According to PBEsol on HSE06 geometries, an interstitial hydrogen atom complexed with a selenium substitutional in silicon (charge 0, spin 1/2, about C3v symmetry, nucleus: Si with 4 Si at 2.36 Å, 5.86 Å from the atom with the most spin, mean of 6 alike) (remark: the cell is far too small for this state) has a Voronoi spin population of the atom of 0.008 electrons. According to r2SCAN with a full core hole, an O atom (neighbours Ga at 1.89 Å (which has 4 O), Ga at 1.90 Å (4 O), Zn at 2.14 Å (4 O), Zn at 2.28 Å (5 O)) in Ga-Zn-O in the amorphous phase (Ga:Zn at. ratio 1:1) (defect-free, quenched sample 4, 1 eV broadening, energy scale calibrated to ZnO's measured peak) (remark: not checked against measurements; a learned potential made the glass) has an O K-edge absorption cross section at the 1st of 2 peaks of 1.57 Mb and an O K-edge XANES peak height (absolute cross section, 2nd of 2 peaks) of 0.97 Mb.